When an O atom (bonded to 2 In and 2 Zn; 2.41 Å from the defect) at interstitial H (charge +1; as a hydroxyl; nearest metals Zn at 2.4 Å, Zn at 2.6 Å, In at 2.7 Å, In at 2.9 Å and Zn at 3.0 Å) in a-In–Ga–Zn–O with cation ratio In:Ga:Zn = 5:1:6 is calculated with LAK on r2SCAN geometries (remark: such values missed their lab check; a learned potential made the glass), the ¹⁷O QCC (C_Q) is -3.85 MHz.

We ran HSE06 on r2SCAN geometries on an O atom (bonded to 2 In and 1 Zn; 3.23 Å from the defect) at interstitial H (charge -1; as H on metal; nearest metals Zn at 1.7 Å, In at 1.9 Å, Zn at 2.6 Å, Zn at 2.8 Å and Zn at 3.2 Å) in non-crystalline In-Zn oxide of metal composition In:Zn = 1:3 (remark: such values missed their lab check; a learned potential made the glass; usually not the lowest form at this charge) and found that its ¹⁷O QCC (C_Q) is 3.58 MHz.

When an O atom (bonded to 1 In and 2 Ga; 3.02 Å from the defect) at interstitial H (charge -1; as H on metal; nearest metals Ga at 1.6 Å, Ga at 2.5 Å, Zn at 2.8 Å, Zn at 2.9 Å and Zn at 3.4 Å) in a-In–Ga–Zn–O with cation ratio In:Ga:Zn = 1:3:2 is calculated with HSE06 on r2SCAN geometries (remark: such values missed their lab check; a learned potential made the glass; usually not the lowest form at this charge; includes a lasting rearrangement of the glass), the ¹⁷O QCC (C_Q) is 6.10 MHz.

When an O atom (bonded to 4 In at 2.17 to 2.31 Å) (the lower in coupling of 2 such) in non-crystalline In-Zn oxide of metal composition In:Zn = 5:1 (defect-free, melt-quenched sample 2) is calculated with r2SCAN with semicore states (remark: such values missed their lab check; a learned potential made the glass), the ¹⁷O QCC (C_Q) is -2.47 MHz.

When an O atom (bonded to 2 In and 2 Zn; 3.71 Å from the defect) at interstitial H (charge -1; as H on metal; nearest metals In at 1.7 Å, Zn at 2.5 Å, Ga at 2.7 Å, Ga at 2.7 Å and Ga at 3.6 Å) in a-InGaZnO4 (cooling rate 3 K/ps) is calculated with HSE06 on r2SCAN geometries (remark: such values missed their lab check; a learned potential made the glass; usually not the lowest form at this charge; includes a lasting rearrangement of the glass), the ¹⁷O QCC (C_Q) is -4.83 MHz.

When an O atom (bonded to 1 In and 3 Zn; 3.81 Å from the defect) at interstitial H (charge +1; as a hydroxyl; nearest metals Zn at 2.5 Å, Zn at 2.6 Å, In at 2.6 Å, In at 2.6 Å and Zn at 2.8 Å) in non-crystalline In-Zn oxide of metal composition In:Zn = 1:2 is calculated with LAK on r2SCAN geometries (remark: such values missed their lab check; a learned potential made the glass), the ¹⁷O QCC (C_Q) is -1.85 MHz.

We ran LAK on r2SCAN geometries on an O atom (bonded to 3 In at 2.09 to 2.10 Å) in a-In–Ga–Zn–O with cation ratio In:Ga:Zn = 3:1:1 (defect-free, melt-quenched sample 3) (remark: such values missed their lab check; a learned potential made the glass) and found that its ¹⁷O QCC (C_Q) is 5.01 MHz.

We ran HSE06 on r2SCAN geometries on an O atom (bonded to 2 In, 1 Ga and 1 Zn; 2.72 Å from the defect) at an O vacancy holding one H (charge -1; as H on metal; the missing O was bonded to 3 In and 1 Ga; nearest metals Ga at 2.3 Å, In at 2.3 Å, In at 2.4 Å, In at 2.5 Å and Zn at 3.1 Å) in a-In–Ga–Zn–O with cation ratio In:Ga:Zn = 1:2:1 (remark: such values missed their lab check; a learned potential made the glass; it may ionize in a larger cell; metals trap two of the electrons, and in HSE06 such forms are almost never as stable as charge +1; includes a lasting rearrangement of the glass) and found that its ¹⁷O QCC (C_Q) is 1.86 MHz.

We ran r2SCAN with semicore states on an O atom (bonded to 3 In and 1 Ga at 1.96 to 2.27 Å) in a-In–Ga–Zn–O with cation ratio In:Ga:Zn = 4:1:1 (defect-free, melt-quenched sample 3) (remark: such values missed their lab check; a learned potential made the glass) and found that its ¹⁷O QCC (C_Q) is 2.10 MHz.

We ran LAK on r2SCAN geometries on an O atom (bonded to 4 Zn; 3.73 Å from the defect) at an O vacancy (charge +2; the missing O was bonded to 4 Zn; nearest metals Zn at 1.7 Å, Zn at 2.1 Å, Zn at 2.9 Å, Zn at 2.9 Å and Zn at 3.0 Å) in non-crystalline In-Zn oxide of metal composition In:Zn = 1:5 (remark: such values missed their lab check; a learned potential made the glass) and found that its ¹⁷O QCC (C_Q) is -1.67 MHz.

When an O atom (bonded to 3 In and 1 Zn; 2.58 Å from the defect) at interstitial H (charge -1; as a hydroxyl; nearest metals Zn at 2.4 Å, Zn at 2.5 Å, In at 2.5 Å, In at 2.9 Å and In at 3.3 Å) in a-In–Ga–Zn–O with cation ratio In:Ga:Zn = 5:1:3 is calculated with r2SCAN (remark: such values missed their lab check; a learned potential made the glass; it may ionize in a larger cell; metals trap two of the electrons, and in HSE06 such forms are almost never as stable as charge +1; includes a lasting rearrangement of the glass), the ¹⁷O QCC (C_Q) is -1.50 MHz and the EFG asymmetry parameter η is 0.28.

When an O atom (bonded to 2 In and 2 Zn; 2.94 Å from the defect) at an O vacancy holding two H (charge 0; as two H on metals; the missing O was bonded to 1 In, 1 Ga and 2 Zn; nearest metals In at 1.9 Å, Zn at 2.4 Å, Zn at 2.4 Å, Ga at 2.7 Å and Zn at 3.4 Å) in a-In–Ga–Zn–O with cation ratio In:Ga:Zn = 1:1:2 is calculated with r2SCAN (remark: such values missed their lab check; a learned potential made the glass; includes a lasting rearrangement of the glass; the sign means little, as η is near 1), the ¹⁷O QCC (C_Q) is 1.16 MHz and the EFG asymmetry parameter η is 0.96.

When an O atom (neighbours Ga at 1.85 Å (which has 4 O), Ga at 1.92 Å (4 O), Ga at 1.96 Å (5 O); 2.21 Å from the defect) at an O vacancy (charge +2; the missing O was bonded to 3 Ga; nearest metals Ga at 2.0 Å, Ga at 2.2 Å, Ga at 2.4 Å, Zn at 3.1 Å and Ga at 3.1 Å) in non-crystalline Ga-Zn oxide of metal composition Ga:Zn = 2:1 is calculated with HSE06 on r2SCAN geometries (remark: such values missed their lab check; a learned potential made the glass), the ¹⁷O QCC (C_Q) is 6.13 MHz and the EFG asymmetry parameter η is 0.18.

We ran HSE06 on r2SCAN geometries on an O atom (bonded to 3 Ga; 2.65 Å from the defect) (the 3rd highest in coupling of 3 such) at an O vacancy holding two H (charge +2; as one H on metal and a hydroxyl; the missing O was bonded to 3 Ga; nearest metals Ga at 1.8 Å, Ga at 1.9 Å, Ga at 2.4 Å, Ga at 3.1 Å and Ga at 3.5 Å) in a-Ga2O3 (remark: such values missed their lab check; a learned potential made the glass) and found that its ¹⁷O QCC (C_Q) is 3.80 MHz.

When an O atom (bonded to 3 Ga at 1.87 to 2.01 Å) in a-In–Ga–Zn–O with cation ratio In:Ga:Zn = 3:1:2 (defect-free, melt-quenched sample 3) is calculated with LAK on r2SCAN geometries (remark: such values missed their lab check; a learned potential made the glass), the ¹⁷O QCC (C_Q) is 4.77 MHz.

When an O atom (bonded to 2 Ga and 1 Zn; 2.69 Å from the defect) at an O vacancy holding one H (charge -1; as H on metal; the missing O was bonded to 2 Ga and 2 Zn; nearest metals Ga at 1.5 Å, Ga at 1.6 Å, Zn at 1.9 Å, Zn at 2.4 Å and Zn at 2.9 Å) in non-crystalline Ga-Zn oxide of metal composition Ga:Zn = 1:1 is calculated with LAK on r2SCAN geometries (remark: such values missed their lab check; a learned potential made the glass; metals trap two of the electrons, and in HSE06 such forms are almost never as stable as charge +1), the ¹⁷O QCC (C_Q) is 4.53 MHz.